Formula, Space group, Theory, K_0 [GPa]
Hf3Se5S, P31m, MACE-MPA-0+D3(BJ) (machine-learned potential), 36
CdHgZn2Se2S2, Pm, GGA-PBEsol, 61
Zr₂AuSe₄, Fd3̄m, MACE-MPA-0 (machine-learned potential), 72
SrTiNi₂Sb₂, R3m, MACE-MPA-0 (machine-learned potential), 68